triclinic W2HgZn3O8 [P1] | MACE-MPA-0+D3(BJ) (machine-learned potential) (remark: doubtful: the cell and its end members may not have kept one structure) | mixing energy relative to Zn2WO4 and Hg2WO4 in the C2/c structure: -33.80 meV/atom